Simulation summary

SCAN gives the (010) surface of In2Ga2AlAs5 in Cm (4.1 Å film) an ionization potential of 5.40 eV. DFT-LDA gives a 2D sheet of orthorhombic PbO (lead monoxide) in Pmn21 (3-layer slab) an ionization potential of 4.93 eV. PBE+D3(BJ) predicts that the (10-10) surface of LuF3 in P-3m1 (16.5 Å film) has an ionization potential of 8.84 eV. PBE+D3(BJ) gives the (11-20) surface of 2H-CuGaO2 in P63/mmc (4.5 Å film) an ionization potential of 4.66 eV. DFT (PBEsol) predicts that a theta-aluminium oxide(100) slab (film thickness 11.5 Å) has an ionization potential of 6.96 eV. HSE06@PBE gives the (10-10) surface of 6H-ZnS in P63mc (4.4 Å film) an ionization potential of 5.71 eV. Experimentally, ZnS (phase not stated) has an ionisation energy of 7.5 eV (photothreshold). PBE+D3(BJ) predicts that a 2D sheet of tetragonal LaOI (lanthanum oxide iodide) in P4/nmm (1 ML) has an ionization potential of 6.53 eV. rev-vdW-DF2 gives a trigonal ordered Si0.5Ge0.5(11-20) slab in P3m1 (H-passivated thin film, t = 4.0 Å) an ionization potential of 5.19 eV.